Simulation summary

double perovskite NaCa2IO6 was studied in r2SCAN, where its highest polar longitudinal frequency equals 756 cm-1.